First-principles data

r²SCAN predicts that gamma TiAl (+1.5% biaxial strain in the (001) plane) has a ρ_0λ within the basal plane of 8.479 10⁻¹⁶ Ω m², a ρλ along the c-axis of 10.66 10⁻¹⁶ Ω m² and an avg. in-plane stress (+ = tension) of 2.680 GPa.

PBEsol predicts that w-InN has an incompressibility of 136 GPa. Measurements on it find a bulk modulus of 139 GPa (wurtzite, X-ray).